Calculated properties

Within r2SCAN+SOC, Ge7Sb (space group R3m) (remark: doubtful: the cell and its end members may not have kept one structure) is found to have a mixing enthalpy (reference states: Sb and Ge, both in space group R-3m) of 54.65 meV atom⁻¹.

Ge5Sb3 (space group Pm-3m) was studied in LDA (VWN) (remark: doubtful: it includes the strain energy of another functional's geometry), where its mixing enthalpy (reference states: Sb and Ge, both in space group R-3m) equals 24.74 meV atom⁻¹.